Simulation summary

r2SCAN+rVV10 predicts that triclinic NbTaTl2O2Br8 (P1) (remark: doubtful: it includes the strain energy of another functional's geometry) has an energy relative to the composition-weighted average of TlNbOBr4 and TlTaOBr4 in their C2 forms of 1.867 meV/atom.